Computed values

bare Ru(0001) versus α-cristobalite SiO2(101) with 4.9 Si-H per nm², initial uptake of tricarbonyl(trimethylenemethane)ruthenium after the inhibitor aniline (100 Pa; a layer with a one-molecule gap in each cell wherever it stays), precursor at 10 Pa | transition-state theory on rev-vdW-DF2//r²SCAN+rVV10 (no better than guessing on published processes) (remark: this method missed its lab check on sticking probabilities; first steps on ideal surfaces, not a film's selectivity; this approach missed its lab check on selectivity; uptake on H-terminated cristobalite may be too high; uptake on Ru(0001) may be too high) | log10 of the uptake rate on Ru(0001) over that on H-terminated cristobalite (150 °C) 22.6 | log10 of the uptake rate on Ru(0001) over that on H-terminated cristobalite (250 °C) 18.9 | log10 of the uptake rate on Ru(0001) over that on H-terminated cristobalite (350 °C) 16.3